{"compound": "ordered Hf0.75Zr0.25Pd3", "space_group": "P4/mmm", "method": "r2SCAN", "Re(ε) at 633 nm": 34, "imaginary permittivity ε″ at 633 nm": 29}
{"compound": "LiPd", "space_group": "P-6m2", "method": "r2SCAN", "Re(ε) at 633 nm": -4.0, "imaginary permittivity ε″ at 633 nm": 7.1}
{"compound": "NbRh2Pd2", "space_group": "Cmcm", "method": "r2SCAN", "Re(ε) at 633 nm": 3.1, "imaginary permittivity ε″ at 633 nm": 37}
{"compound": "ScCuAu4Al2", "space_group": "R-3m", "method": "r2SCAN", "Re(ε) at 633 nm": -8.2, "imaginary permittivity ε″ at 633 nm": 11}
{"compound": "Sc6BiAs3P2", "space_group": "C2/m", "method": "r2SCAN", "Re(ε) at 633 nm": 8.9, "imaginary permittivity ε″ at 633 nm": 14}
{"compound": "ordered MgPdIn0.5Ga0.5", "space_group": "Pmc21", "method": "r2SCAN", "Re(ε) at 633 nm": -9.3, "imaginary permittivity ε″ at 633 nm": 16}
{"compound": "LaRhAs2", "space_group": "R-3m", "method": "r2SCAN", "Re(ε) at 633 nm": 4.3, "imaginary permittivity ε″ at 633 nm": 20}
{"compound": "HfNi2Cu", "space_group": "I4/mmm", "method": "r2SCAN", "Re(ε) at 633 nm": 6.1, "imaginary permittivity ε″ at 633 nm": 26}
{"compound": "Cu5AlGe", "space_group": "P4/mmm", "method": "r2SCAN", "Re(ε) at 633 nm": -12, "imaginary permittivity ε″ at 633 nm": 7.1}
{"compound": "YPd4Cu3", "space_group": "P4/mmm", "method": "r2SCAN", "Re(ε) at 633 nm": 3.1, "imaginary permittivity ε″ at 633 nm": 27}
{"compound": "CaAu2", "space_group": "P6/mmm", "method": "r2SCAN", "Re(ε) at 633 nm": -6.7, "imaginary permittivity ε″ at 633 nm": 11}
{"compound": "SrNiRuP2", "space_group": "I-4m2", "method": "r2SCAN", "Re(ε) at 633 nm": 0.11, "imaginary permittivity ε″ at 633 nm": 12}
{"compound": "Y4CSeS2", "space_group": "P2/m", "method": "r2SCAN", "Re(ε) at 633 nm": 1.6, "imaginary permittivity ε″ at 633 nm": 3.8}
{"compound": "La8SiP3Cl4", "space_group": "R-3m", "method": "r2SCAN+rVV10", "Re(ε) at 633 nm": -0.05, "imaginary permittivity ε″ at 633 nm": 3.4}
{"compound": "RhPtCuIn", "space_group": "F-43m", "method": "r2SCAN", "Re(ε) at 633 nm": -3.5, "imaginary permittivity ε″ at 633 nm": 18}
{"compound": "TaCoRh", "space_group": "P63/mmc", "method": "r2SCAN", "Re(ε) at 633 nm": 8.5, "imaginary permittivity ε″ at 633 nm": 31}